| Crystal | System | Functional | Longest distance from Fe to its first shell of neighbours [Å] | Change in volume [%] |
|---|---|---|---|---|
| berthierite (FeSb2S4) | at 2 GPa | DFT (r2SCAN) | 2.372 | -4.095 |